Simulation summary

Crystal, System, Theory, Remark, Result
GeS2 (amorphous), "reaction S-S + H2 → S-H + H-S of one molecule with one S-S bond, lowest found in a search over such bonds", r²SCAN+rVV10, "barely checked against measurements; a learned potential made the glass; probably about 0.2 eV too low, to judge by coupled cluster on molecules", ETS (vs. free gas + empty glass) 2.01 eV
amorphous LaAlO3, "reaction Al-O + H2S → Al-SH + H-O of one molecule with one Al-O bond, at one 1.73 Å bond picked for a low transition state, with the attacked Al bonded to 4 O, and the leaving O to 2 Al and 1 La at angles of 114° and 138° to the bond", r²SCAN+rVV10, "barely checked against measurements; a learned potential made the glass; other bonds change too; probably about 0.2 eV too low, to judge by coupled cluster on molecules; the search is unsure in glasses with a metal; the attacked bond doesn't fully break; includes a lasting rearrangement of the glass", ETS (vs. free gas + empty glass) 1.06 eV
α-cristobalite SiO2(101) with 4.9 single Si-OH groups per nm², "reaction O-AlEt2* + O3 → O-AlEt(CH2CH2-OOOH)* (oxidant's insertion; following O-H* + AlEt3 → O-AlEt2* + C2H6; the grafted Al is bonded to one O and one OH of the surface), 1.63 nm² cell", rev-vdW-DF2//r²SCAN+rVV10, not checked against measurements; a higher saddle may lie on the way; a lower path may exist; a spin crossing wasn't calculated; one determinant describes ozone poorly, apparent barrier referenced to separated reactants -0.58 eV; reverse activation energy from an intermediate 1.65 eV
TiO2 (amorphous), "reaction Ti-O + HCl → Ti-Cl + H-O of one molecule with one Ti-O bond, lowest found in a search over such bonds", r²SCAN+rVV10, "barely checked against measurements; a learned potential made the glass; probably about 0.2 eV too low, to judge by coupled cluster on molecules; the search is unsure in glasses with a metal; the molecule may have easier ways to react; the attacked bond doesn't fully break", ETS (vs. free gas + empty glass) 0.30 eV